hybrid DFT (HSE06) predicts that FePSe [#14] (-0.75% uniaxial strain along [001]) has a calculated E<sub>g</sub> of 1.18 eV.
DFT (r2SCAN) gives Ru<sub>2</sub>Ge<sub>3</sub> [#167] (+1% biaxial strain in the (10-10) plane) an elastic strain energy of 2.610 meV/atom and a half-trace of the in-plane stress tensor (compression negative) of 2.588 GPa.
DFT (r2SCAN) predicts that RuCrSb<sub>2</sub> [#26] (spins parallel) has a D(E) averaged from about 0.4 eV below to about 0.4 eV above E<sub>F</sub> of 0.375 states/eV per atom, a spin polarization ratio near the Fermi energy of -9.83 % and a highest spin moment of any atom of 3.365 μB.
EAM (force field) gives Co<sub>7</sub>Ni<sub>2</sub>Cu [#156] (-3.6% uniaxial strain along [0001]) an elastic strain energy of 12.41 meV/atom and a longitudinal stress in uniaxial tension (+) or compression (−) of -9.782 GPa.